r²SCAN+rVV10 gives a freestanding ZrO2 membrane with (101) faces and 8 cation layers, derived from the polar oIII polymorph (Pca2_1) (polar axis c, with 1 HF taken up on each face per 37 Å² cell) (remark: not checked against measurements; includes the effect of the field from its faces' net charge; the bare film is only metastable; it may have no barrier to the lower form; only metastable) a ΔE per adsorbed HF with respect to the clean film (negative when adsorption is favored) of -2.856 eV.
r²SCAN+rVV10 predicts that a freestanding (111)-oriented cubic Fm-3m HfO2 thin film with a thickness of 5 cation layers (with 2 × (O replaced by 2 F) on each face per 44 Å² cell) (remark: not checked against measurements; the film left that phase as it relaxed, and what it became depends on the search; the bare film was held to its symmetry) has a reaction energy ΔE_r of the pristine film with HF, releasing H2O, per O replaced by 2 F (negative if favourable) of -2.462 eV.
PBEsol on r²SCAN+rVV10 geometries gives a free-standing (101) film of 8 cation layers cut from polar orthorhombic (Pca21) Hf0.5Zr0.5O2 (polar axis c, Hf and Zr in alternate planes, with 1 HCl taken up on each face per 37 Å² cell) (remark: not checked against measurements; includes the effect of the field from its faces' net charge; the bare film is only metastable; it may have no barrier to the lower form; only metastable) a ΔE per adsorbed HCl with respect to the clean film (negative when adsorption is favored) of -2.530 eV.